DFT results

When a Si atom (in Cl2Si; bonded to 2 Cl, and to 3 N of the surface) of the adsorbed product of the step SiCl3* → SiCl2* + Cl* (earlier: Si2Cl6 dissociates at its bond to SiCl3; SiCl3 = trichlorosilyl) on beta-Si3N4 (0001) (clean surface) (adsorption density 0.67 nm⁻²) is calculated with r²SCAN on r²SCAN+rVV10 geometries (remark: the surface is metastable, as it has a lower form; the product may have lower forms), the Bader charge of Si (ground state) is 2.91 e, the Bader charge of Si (with the core hole, counting its charge) is 2.32 e and the adsorbate's gain of Bader electrons with the core hole (which overstates the charge transfer) is 0.87. When a C atom (bonded to H and 2 C; one of 5 alike) of intact adsorbed aniline on amorphous Al2O3 with 7.2 F per nm² (coverage 0.90 per nm²) is calculated with r²SCAN ΔSCF on r²SCAN+rVV10 geometries (remark: not checked against measurements; one small patch, and a learned potential made the glass; the surface is metastable, as it has a lower form; a bond of the surface opens), the core-level C 1s binding-energy shift (relative to C bonded to H and 2 C in gaseous aniline, a mean over 5 such atoms) is 0.98 eV, the initial-state part of the C 1s shift (relative to C bonded to H and 2 C in gaseous aniline, a mean over 5 such atoms) is 1.63 eV and the final-state (screening) part of the C 1s shift (relative to C bonded to H and 2 C in gaseous aniline, a mean over 5 such atoms) is -0.65 eV. When an In atom (with a share of the trapped electrons; neighbours O at 2.16, 2.18, 2.27 and 2.38 Å; nearest metal Zn at 2.67 Å; 1.72 Å from the defect) at an O vacancy with one H 2.6 Å away (charge -1; as H on metal; the missing O was bonded to 2 In and 1 Zn; the metals nearest to the vacant site are Zn at 1.7 Å, In at 1.7 Å, In at 1.9 Å, In at 3.2 Å and Zn at 3.7 Å) in amorphous In-Zn mixed oxide with a molar In-to-Zn ratio of 1:2 is calculated with r²SCAN (remark: not checked against measurements; a learned potential made the glass; metals trap two of the electrons, and in HSE06 such forms are almost never as stable as charge +1; without the cell's charged background, about 0.2 eV higher per unit of positive charge; with the core hole its sign may differ), the initial-state In 1s binding-energy shift (relative to its element's mean in the defect-free film) is 0.53 eV and the initial-state In 1s binding-energy shift (relative to the same atom without the defect) is 0.60 eV. When an O atom (bonded to 4 Ga; 3.33 Å from the defect) at an O vacancy holding one H (charge -1; as H on metal; the missing O was bonded to 3 Ga; nearest metals Ga at 1.6 Å, Ga at 1.7 Å, Ga at 2.2 Å, Ga at 3.2 Å and Ga at 3.3 Å) in amorphous Ga-Zn mixed oxide with a molar Ga-to-Zn ratio of 5:1 is calculated with LAK on r²SCAN geometries (remark: such values missed their lab check; a learned potential made the glass; metals trap two of the electrons), the quadrupole coupling C_Q of ¹⁷O is -2.23 MHz.